Calculated properties

trigonal AuAsTeO6 [P-31c], positive charge carriers (holes) by r²SCAN + spin-orbit coupling (remark: The undoped crystal's own electrons and holes change the coefficient by 10 μV/K or more up to 10²¹ per cm³ at 300 K, up to 10²¹ at 600 K and up to 10²¹ at 900 K, and the second set's often at heavier doping and lower temperature too. Those values, of which some even have their sign reversed, hang on the overlap, and on giving electrons and holes the same relaxation time. r2SCAN can close a real gap) -> peak thermoelectric power factor per relaxation time at 300 K 16 ×10¹⁰ W/(m K² s), peak thermoelectric power factor per relaxation time at 600 K 11 ×10¹⁰ W/(m K² s), peak thermoelectric power factor per relaxation time at 900 K 4.7 ×10¹⁰ W/(m K² s)
orthorhombic Rb2AgNbS4 [Fddd], positive charge carriers (holes) by r²SCAN + spin-orbit coupling -> peak thermoelectric power factor per relaxation time at 300 K 12 ×10¹⁰ W/(m K² s), peak thermoelectric power factor per relaxation time at 600 K 27 ×10¹⁰ W/(m K² s), peak thermoelectric power factor per relaxation time at 900 K 37 ×10¹⁰ W/(m K² s)
hexagonal MgNi3B2 [P6_422], negative charge carriers (e⁻) by r²SCAN + spin-orbit coupling (remark: The undoped crystal's own electrons and holes change the coefficient by 10 μV/K or more up to 10²¹ per cm³ at 300 K, up to 10²¹ at 600 K and up to 10²¹ at 900 K, and the second set's often at heavier doping and lower temperature too. Those values, of which some even have their sign reversed, hang on the overlap, and on giving electrons and holes the same relaxation time. r2SCAN can close a real gap) -> peak thermoelectric power factor per relaxation time at 300 K 0.0090 ×10¹⁰ W/(m K² s)
hexagonal AgAuAl2O4 [P-6m2], negative charge carriers (e⁻) by r²SCAN + spin-orbit coupling (remark: The undoped crystal's own electrons and holes change the coefficient by 10 μV/K or more up to 10¹⁸ per cm³ at 600 K and up to 10¹⁹ at 900 K, and the second set's often at heavier doping and lower temperature too. Those values hang on the gap, and on giving electrons and holes the same relaxation time. r2SCAN usually makes a gap too narrow. HSE06 gives these bands a gap of 1.36 eV) -> peak thermoelectric power factor per relaxation time at 300 K 4.5 ×10¹⁰ W/(m K² s), peak thermoelectric power factor per relaxation time at 600 K 12 ×10¹⁰ W/(m K² s), peak thermoelectric power factor per relaxation time at 900 K 19 ×10¹⁰ W/(m K² s)
rhombohedral C18H6Mg3O12 [R-3], negative charge carriers (e⁻) by r²SCAN + spin-orbit coupling -> peak thermoelectric power factor per relaxation time at 300 K 12 ×10¹⁰ W/(m K² s), peak thermoelectric power factor per relaxation time at 600 K 14 ×10¹⁰ W/(m K² s), peak thermoelectric power factor per relaxation time at 900 K 14 ×10¹⁰ W/(m K² s)
CsIO3 [R3m], electrons by HSE06 + spin-orbit coupling -> peak thermoelectric power factor per relaxation time at 300 K for a thermopower magnitude of 100 μV/K or more 3.1 ×10¹⁰ W/(m K² s), peak thermoelectric power factor per relaxation time at 600 K for a thermopower magnitude of 100 μV/K or more 9.2 ×10¹⁰ W/(m K² s), peak thermoelectric power factor per relaxation time at 900 K for a thermopower magnitude of 100 μV/K or more 25 ×10¹⁰ W/(m K² s)
tetragonal Mg2SnGeP4 [I-4], positive charge carriers (holes) by HSE06 + spin-orbit coupling -> peak thermoelectric power factor per relaxation time at 300 K 15 ×10¹⁰ W/(m K² s), peak thermoelectric power factor per relaxation time at 600 K 43 ×10¹⁰ W/(m K² s), peak thermoelectric power factor per relaxation time at 900 K 68 ×10¹⁰ W/(m K² s)
orthorhombic silver indium ditelluride [Pna2_1], negative charge carriers (e⁻) by r²SCAN + spin-orbit coupling (remark: The undoped crystal's own electrons and holes change the coefficient by 10 μV/K or more up to 10¹⁸ per cm³ at 900 K, and the second set's often at heavier doping and lower temperature too. Those values hang on the gap, and on giving electrons and holes the same relaxation time. r2SCAN usually makes a gap too narrow. HSE06 gives these bands a gap of 0.85 eV) -> peak thermoelectric power factor per relaxation time at 900 K for a thermopower magnitude of 100 μV/K or more 5.0 ×10¹⁰ W/(m K² s)